compound	case	functional	remark	computed mean energy of the lowest minority-spin impurity band in the gap (above the valence band edge) [eV]	computed bottom of the lowest minority-spin impurity band in the gap (above the valence band edge) [eV]	computed top of the lowest minority-spin impurity band in the gap (above the valence band edge) [eV]	filling of the lowest minority-spin impurity band in the gap [%]	share on Ge of the lowest minority-spin impurity band in the gap [%]	share on Ge's neighbors of the lowest minority-spin impurity band in the gap [%]
N-site-doped GaN (P63mc, [Ge]/([Ge]+[N]) = 2.78%, N_Ge = 1.2×10²¹ cm⁻³)	periodic array of neutral dopants, at the undoped r2SCAN lattice, no spin-orbit coupling	LAK on r²SCAN geometries	not checked against measurements; the valence band edge is ill-defined	0.80	0.72	0.82	100	30	25